Calculated properties

formula  system  method  remark  adsorption energy (negative if bound) [eV]
trimethyl(pyrrolidino)silane adsorbed on Si(100)-(2×1), with one H on each dimer atom  coverage 0.85 × 10¹⁴ cm⁻², molecular state  rev-vdW-DF2//r2SCAN+rVV10  not checked against measurements  -0.52